Calculated properties

crystal & case & theory & remark & result \\
\hline
amorphous SiO$_2$ film surface with an areal OH density of 4.1/nm² & Mo(CO)6 adsorbed on a full inhibitor layer of pivalic acid (bound by tBuCOOH + OH* → C5H9O2* + H2O; 2.8 per nm²), less one molecule per cell,, 1.45 nm² periodic slab model & transition-state theory on ωB97M-V//r²SCAN+rVV10 & not checked against measurements; one patch of a glass that a learned potential made; the slab has a lower form; with estimated vibrations & Arrhenius activation energy for molecular desorption (250 °C) 0.61 eV; log10 k$_{des}$ (k$_{des}$ in s⁻¹) for desorption of the intact molecule at 150 °C 9.2; log10 k$_{des}$ (k$_{des}$ in s⁻¹) for desorption of the intact molecule at 250 °C 10.6; log10 k$_{des}$ (k$_{des}$ in s⁻¹) for desorption of the intact molecule at 350 °C 11.5 \\
a-SiC:H with 42 at.% H (modeled as Si$_{40}$C$_{44}$H$_{60}$) & one NH3 molecule & rev-vdW-DF2 on r²SCAN+rVV10 geometries & not checked against measurements; the glass is a bond-switching model & median over 5 cells of the minimum solution energy (relative to the free gas, negative if bound) -0.22 eV \\
bare a-Al$_2$O$_3$ & reaction AlCl3* + PMe3(g) → AlCl3(PMe3)* at a top Al atom (originally bonded to 3 O), in-plane supercell area: 1.11 nm2 & rev-vdW-DF2//r²SCAN+rVV10 & not checked against measurements; a state may be metastable; one patch of a glass that a learned potential made & energy of reaction for ligand uptake -0.90 eV \\
monoclinic (P21/c) Hf0.5Zr0.5O2 with uncompensated vacancies on 3.12% of the O sites & stress-free, one quasi-random Hf16Zr16O62 cell & PBEsol & not checked against measurements & short lattice constant of the pseudocubic cell 5.102 angstrom; intermediate pseudocubic lattice parameter 5.200 angstrom; longest pseudocubic lattice parameter 5.258 angstrom \\